{"compound": "*Al(CH₃CH(CH₂)CH₃)2(Me-amd) → *Al(CH₃CH(CH₂)CH₃)2 + *Me-amd over NiAl(110) (Al/Ni-terminated)", "system": "Me-amd: N,N'-dimethylacetamidinate", "method": "harmonic transition-state theory on optB88-vdW//rev-vdW-DF2", "remark": "the same calculation in rev-vdW-DF2 missed its lab check on barriers", "log10 of the forward rate constant in s⁻¹ (200 °C)": 10.5, "log10 of the forward rate constant in s⁻¹ (300 °C)": 10.9, "log10 of the forward rate constant in s⁻¹ (400 °C)": 11.2, "log10 of the backward rate constant in s⁻¹ (300 °C, per site at unit coverages)": 8.2, "log10 of the reaction probability per collision from the gas (300 °C)": 0.0}
{"compound": "a-Si₃N₄ with 4.3 NH₂/nm² and 4.3 NH/nm²", "system": "reaction N-H* + GeCl4 → N-GeCl3* + HCl, 1.16 nm² supercell", "method": "optB88-vdW//r²SCAN+rVV10", "remark": "not checked against measurements; its edge-sharing tetrahedra may be unusually reactive; one patch of a glass that a learned potential made; the adsorbed by-product has given its proton to another atom; the slab has a lower form", "reaction energy (from the separated reactants to the adsorbed products) [eV]": -0.53, "desorption energy of the gaseous product [eV]": 0.37}
{"compound": "a free-standing (01-11) film of 3 cation layers cut from hexagonal (P-3m1) La2O3", "system": "indexed on a 3.9 × 3.9 × 6.1 Å cell, bare", "method": "r²SCAN+rVV10", "remark": "not checked against measurements", "spacing between cation layers 1 and 2 (counted from the surface, mean of both faces) [Å]": 2.936}
{"compound": "O_i defect in amorphous In-Zn oxide, cation ratio In:Zn = 5:1", "system": "at a site where it rests at charge 0 as a peroxide ion, with O bonded to Zn at 1.98 Å, Zn at 2.05 Å, In at 2.22 Å, and O bonded to Zn at 2.01 Å, In at 2.42 Å, In at 2.44 Å, Fermi level at the conduction band minimum, against ½O2", "method": "DFT (r2SCAN)", "remark": "a learned potential made the glass; not checked against measurements, and a related check on crystals missed; a single hole may be bound too weakly; one site in one model", "formation energy (charge -1) [eV]": 0.50}